Cu2 Ni1 (I4/mmm) was studied in MACE-MPA-0 (machine-learned potential), where its energy of formation equals 0.01 eV/atom.
A free-standing 2D crystal of Ge1 P1 (under an in-plane biaxial strain of +2.4%) was studied in HSE06@PBE, where its computed smallest direct gap equals 2.338 eV.
SnSiC2 (P-4m2) (+2.4% biaxial strain in the (001) plane, other dimensions held) was studied in PBE, where its energy relative to the unstrained cell equals 17.12 meV/atom and its mean in-plane stress, positive in tension equals 8.341 GPa.
Within PET-OMat-S (machine-learned potential), B1 Bi4 Ga1 Sc2 (P3m1) (remark: without LO-TO splitting) is found to have a top optical phonon of 439 cm-1.
Within PBE, VO2 (Pmc21) (remark: not the ground state) is found to have a density of states within about 0.4 eV of the Fermi level of 0.670 states/eV per atom and a largest spin moment on one atom of 0.667 μB.
Within PBEsol, Mn3 Ni3 Sn2 (Amm2) is found to have a longest distance from Ni to its first shell of neighbours of 2.898 Å.
Within r2SCAN, YGa3 (Pm-3m) is found to have a density of 6.464 g/cm³, a mean distance to the nearest neighbour of 3.003 Å, a lattice constant a of 4.246 Å and a mean distance from the Ga site to its 12 nearest neighbours of 3.003 Å.
Mg1 Nb2 S6 (P42/mnm) was studied in SevenNet-0 (machine-learned potential), where its energy of formation equals -0.83 eV/atom.